{"formula": "indium (In)", "case": "(001) film, approximately 9 Å thick, with Au on the outermost In sites", "xc": "r2SCAN meta-GGA", "remark": "doubtful", "density of states within about 0.2 eV of the Fermi level [states/eV per atom]": 0.312}
{"formula": "Heusler ZrCo2Sn", "sg": "Fm-3m", "xc": "r²SCAN+rVV10", "density of states within about 0.2 eV of the Fermi level [states/eV per atom]": 0.192, "mean Fermi velocity [10⁵ m/s]": 5.218, "spin polarisation near the Fermi level [%]": 98.45, "largest spin moment on one atom [μB]": 1.217}
{"formula": "o-zirconium ruthenium phosphide (001)", "case": "d_slab = 14.6 Å", "xc": "DFT (PBE)", "density of states within about 0.2 eV of the Fermi level [states/eV per atom]": 0.747}
{"formula": "IrPdGe (100)", "sg": "P4/nmm, no. 129", "case": "d_slab = 9.6 Å", "xc": "RPBE", "density of states within about 0.2 eV of the Fermi level [states/eV per atom]": 0.591}
{"formula": "Si3C", "sg": "P3m1", "xc": "r2SCAN meta-GGA", "density of states within about 0.2 eV of the Fermi level [states/eV per atom]": 0.180, "mean Fermi velocity [10⁵ m/s]": 4.727}
{"formula": "GeSi3C3Sn", "sg": "P3m1", "xc": "DFT-LDA", "density of states within about 0.2 eV of the Fermi level [states/eV per atom]": 0.138}
{"formula": "TiNbGe2 (010)", "sg": "Cmmm, no. 65", "case": "d_slab = 7.0 Å", "xc": "DFT (PBE)", "density of states within about 0.2 eV of the Fermi level [states/eV per atom]": 0.755}
{"formula": "RhAl3 (110)", "sg": "P4/mmm, no. 123", "case": "d_slab = 8.0 Å", "xc": "r2SCAN meta-GGA", "density of states within about 0.2 eV of the Fermi level [states/eV per atom]": 0.493}
{"formula": "C40 TaSi2", "sg": "P6422", "xc": "r²SCAN+rVV10", "density of states within about 0.2 eV of the Fermi level [states/eV per atom]": 0.339}
{"formula": "ordered NiGe0.5Si0.5 (010)", "sg": "Pmc21, no. 26", "case": "d_slab = 5.7 Å", "xc": "DFT-LDA", "density of states within about 0.2 eV of the Fermi level [states/eV per atom]": 0.639}
{"formula": "titanium carbide (TiC)", "case": "(001) film, approximately 9 Å thick, with Hf on the outermost Ti sites", "xc": "PW91", "density of states within about 0.2 eV of the Fermi level [states/eV per atom]": 0.188}
{"formula": "Ni2CuSn (100)", "sg": "Ama2, no. 40", "case": "d_slab = 8.5 Å", "xc": "DFT (PBE)", "density of states within about 0.2 eV of the Fermi level [states/eV per atom]": 0.676}
{"formula": "full-Heusler LiIrGa2 (110)", "case": "d_slab = 10.6 Å", "xc": "DFT (PBEsol)", "density of states within about 0.2 eV of the Fermi level [states/eV per atom]": 0.403}
{"formula": "dhcp cobalt (0001)", "case": "d_slab = 9.9 Å", "xc": "DFT (PBEsol)", "density of states within about 0.2 eV of the Fermi level [states/eV per atom]": 1.048, "spin polarisation near the Fermi level [%]": -70.58, "largest spin moment on one atom [μB]": 1.796}
{"formula": "TiPtSiGe (010)", "sg": "Pmc21, no. 26", "case": "d_slab = 19.6 Å", "xc": "r2SCAN meta-GGA", "density of states within about 0.2 eV of the Fermi level [states/eV per atom]": 0.587}
{"formula": "Sc3RuC4 (100)", "sg": "Immm, no. 71", "case": "d_slab = 4.9 Å", "xc": "r²SCAN+D3(BJ)-ATM", "density of states within about 0.2 eV of the Fermi level [states/eV per atom]": 0.668}